DFT results

formula & symmetry & theory & result \\
\hline
Ba₂FHI₂ & P4̄m2 & LDA & average volume per atom 26.4 Å³/atom \\
HfI₆Na₂ & R3̄ & evGW0@r²SCAN & theoretical E_gap 4.31 eV \\